First-principles data

BiCa2NbO6 (C2/m), uniaxial [010] strain of -3%, laterally clamped | HSE | computed band gap: 2.9 eV
Na2Pd3O4 (Immm) | LAK | computed band gap: 0.7 eV
Al2AsIn4P3Sb2 (R3), -1.5% biaxial strain parallel to (10-10) | PBEsol0 | computed band gap: 1.1 eV
PtSe3TaTe (Cm), +1% biaxial strain parallel to (100) | rev-vdW-DF2 | computed band gap: 0.0 eV